Compound; Case; Method; Remark; Result
the aqueous half-reaction [TeO2F2(OH)2]²⁻ + 2 H⁺ + 2 e⁻ ⇌ [TeO2F2]²⁻ + 2 H2O; -; ωB97M-V/SMD//B3LYP-D4 with 12 explicit outer waters plus a DLPNO-CCSD(T) correction found without them; the method's mean absolute error on like measurements is 0.08 V; standard electrode potential relative to the standard hydrogen electrode (SHE) 1.08 V
bare Si(100), with buckled dimers (p(2×2)); one impact of a neutral 50 eV Ar atom, incident at 55° from the normal, on a line that passes 1.52 Å from Si 0.7 Å below the top and 1.34 Å from Si 1.4 Å below the top, slab at 0 K, depths below the host's highest atom, negative above it; r2SCAN molecular dynamics; one trajectory, not a mean; "kinetic energy of the impinging particle at a simulation time of 26 fs 49.33 eV; kinetic energy of the impinging particle at a simulation time of 30.2 fs 47.72 eV; kinetic energy of the impinging particle at a simulation time of 48.4 fs 31.41 eV; kinetic energy of the impinging particle at a simulation time of 51.8 fs 15.88 eV; kinetic energy of the impinging particle at a simulation time of 98.7 fs 1.09 eV; kinetic energy of the impinging particle at a simulation time of 179.8 fs 1.06 eV"
reaction Ru(hfac)2(CO)2* → Ru(hfac)(CO)2* + hfac* on Ru(0001) precovered with 23.9 B per nm²; 1.59 nm² cell, hfac: hexafluoroacetylacetonate; harmonic transition-state theory on RPBE//rev-vdW-DF2; "the surface itself rearranges; the search may have missed a lower arrangement of the layer; only an estimate, as no saddle converged; may be too fast, as any rise to the separated fragments isn't counted"; log10 of the reactive sticking probability at 300 °C -21.8
DB_In (back bonds to 2 As + 1 O) near the HfO2/InAs interface on the In-terminated (001) face of InAs; 0.3 Å into the InAs from interface 1, the upper cation-terminated (001) face of InAs against HfO2, total charge 0, reaction: In• + NH3 → In-NH2 + H; LC-ωPBE; "one path at one site in one model; the released atom ends up bonded, not free; not checked against measurements"; "TS energy referenced to the separated reactants, neutral dangling bond and gas-phase NH3 1.86 eV; EFS − E(DB⁰) − E(NH3, gas) 0.90 eV"